Simulation summary

Task: estimate the GGA-PBEsol result for the Fe_Al defect (site 2 of 5) in TiAl3 [No. 139] (4.17% Fe doping).
Answer: a-axis lattice constant 3.845 Å, unit-cell parameter c 33.24 Å, doped-site bond distance d_avg, averaged over the 12 nearest neighbours 2.740 Å and atomic volume change ΔΩ/Ω0 -0.981 %

Q: What does HSE06+D3 give for a nanosheet of TiS3 [No. 63] (3-layer stack)?
A: The mean nearest-neighbour distance is 2.227 Å, the height difference Δz between the highest and lowest atoms is 23.70 Å and the avg. interlayer spacing is 9.033 Å.

Q: What does SCAN+rVV10 give for a (001)-oriented slab of BaRhIn2 (≈8-Å-thick layer)?
A: The near-Fermi-level density of states (DOS, window half-width ≈ 0.2 eV) is 0.481 states/eV per atom.

Task: estimate the GGA-PBEsol result for a (100) slab of Cs2PbBr4 [No. 12] (18.7 Å slab).
Answer: calculated lowest direct band-gap energy E_dir 2.951 eV

Task: estimate the r²SCAN+SOC result for the Hg_Au defect in PdAu2In [No. 123] (1 out of 16).
Answer: near-Fermi-level density of states (DOS, window half-width ≈ 0.4 eV) 0.393 states/eV per atom

Task: estimate the r²SCAN result for N substituting for C (site 4 of 8) in Ta4MoSi3C8 [P3m1] (1 in 24).
Answer: substitutional energy -1.21 eV

Q: What does PET-OMat-S (machine-learned potential) give for the V_Ga^0 defect (site 1 of 6) in Ga6AlN7 [No. 8] (vs. pure elements, 28 atoms/cell)?
A: The formation enthalpy is 7.13 eV.

Q: What does BEEF-vdW give for CrAuSe4 [P2/m]?
A: The calculated ε(lowest unoccupied) − ε(highest occupied) is 0.041 eV.

Q: What does HSE give for Ga6N5P [No. 146]?
A: The optical absorption threshold at 10 per micron is 4.402 eV, the reflectivity at 589 nm is 18.00 %, the optical constant n at 589 nm is 2.474, the extinction coefficient at 589 nm is 0.001, the optical constant n at 193 nm is 2.972 and the extinction coefficient at 193 nm is 1.240.

Task: estimate the PET-OMat-S (machine-learned potential) result for Ir4Ru [No. 87].
Answer: mean atomic volume 14.3 Å³/atom

Q: What does GGA-PBEsol give for U4PdPt3Au16 [P-43m]?
A: The mean atomic volume is 18.5 Å³/atom.

Q: What does HSE give for a (010) slab of Y2CoSi2 [No. 12] (4.1 Å slab)?
A: The WF is 3.49 eV.